{"formula": "half-Heusler TiPtGe", "sg": "F-43m", "case": "(110) slab", "xc": "r²SCAN", "surface energy [J/m²]": 2.13}
{"formula": "Ba2ThO4", "sg": "Pbam", "case": "(010) slab", "xc": "r²SCAN", "surface energy [J/m²]": 0.74}
{"formula": "Ba3Ge2S2", "sg": "P2/c", "case": "(100) surface", "xc": "r²SCAN", "remark": "may be polar", "surface energy [J/m²]": 0.48}
{"formula": "AlTaO4 (aluminum tantalate)", "sg": "Pbcn", "case": "(010) slab", "xc": "r²SCAN", "surface energy [J/m²]": 1.41}
{"formula": "HfTiN2", "sg": "P6_3/mmc", "case": "(10-12) slab", "xc": "r²SCAN", "surface energy [J/m²]": 2.04}
{"formula": "C3Bi2Se2", "sg": "C2/m", "case": "(001) surface", "xc": "r²SCAN", "surface energy [J/m²]": 0.03}
{"formula": "MgGa2Se4", "sg": "P2/m", "case": "(001) surface", "xc": "r2SCAN+rVV10", "surface energy [J/m²]": 0.13}
{"formula": "LiAuSc6I12", "sg": "R-3", "case": "(10-10) slab", "xc": "r2SCAN+rVV10", "surface energy [J/m²]": 0.27}